Computed values

G0W0@ωB97X-D3(BJ)//ωB97X-D3(BJ) gives gaseous GaCl2(OCH2CF3) (name: dichloro(2,2,2-trifluoroethoxo)gallium) (remark: not checked against measurements) an ionisation energy of occupied level 20, counted from the highest, degenerate levels grouped of 25.3 eV, an ionisation energy of occupied level 21, counted from the highest, degenerate levels grouped of 25.5 eV, an ionisation energy of occupied level 22, counted from the highest, degenerate levels grouped of 28.1 eV, an ionisation energy of occupied level 23, counted from the highest, degenerate levels grouped of 28.1 eV, an ionisation energy of occupied level 24, counted from the highest, degenerate levels grouped of 31.9 eV and an ionisation energy of occupied level 25, counted from the highest, degenerate levels grouped of 38.9 eV.